First-principles data

- Ba₂CaSeO₆ (Fm3̄m), positive charge carriers (holes): r²SCAN + spin-orbit coupling Seebeck coefficient at 900 K (doping 1e+18 per cm³) 864 μV/K, Seebeck coefficient at 900 K (doping 1e+19 per cm³) 665 μV/K, Seebeck coefficient at 900 K (doping 1e+20 per cm³) 467 μV/K, Seebeck coefficient at 900 K (doping 1e+21 per cm³) 268 μV/K
- ScOF (scandium oxide fluoride) (P2₁/c), positive charge carriers (holes): r²SCAN + spin-orbit coupling Seebeck coefficient at 900 K (doping 1e+18 per cm³) 859 μV/K, Seebeck coefficient at 900 K (doping 1e+19 per cm³) 661 μV/K, Seebeck coefficient at 900 K (doping 1e+20 per cm³) 462 μV/K, Seebeck coefficient at 900 K (doping 1e+21 per cm³) 263 μV/K
- MgTa₂O₆ (magnesium ditantalate) (Pbcn), electrons in the conduction band: HSE06 + spin-orbit coupling Seebeck coefficient at 900 K (doping 1e+18 per cm³) -809 μV/K, Seebeck coefficient at 900 K (doping 1e+19 per cm³) -611 μV/K, Seebeck coefficient at 900 K (doping 1e+20 per cm³) -413 μV/K, Seebeck coefficient at 900 K (doping 1e+21 per cm³) -216 μV/K
- half-Heusler LiInGe, positive charge carriers (holes): r²SCAN + spin-orbit coupling (remark: The undoped crystal's own electrons and holes change the coefficient by 10 μV/K or more up to 10¹⁸ per cm³ at 300 K, up to 10¹⁹ at 600 K and up to 10²⁰ at 900 K, and the second set's often at heavier doping and lower temperature too. Those values, of which some even have their sign reversed, hang on the gap, and on giving electrons and holes the same relaxation time. r2SCAN can close a real gap) Seebeck coefficient at 900 K (doping 1e+18 per cm³) -52 μV/K, Seebeck coefficient at 900 K (doping 1e+19 per cm³) 18 μV/K, Seebeck coefficient at 900 K (doping 1e+20 per cm³) 174 μV/K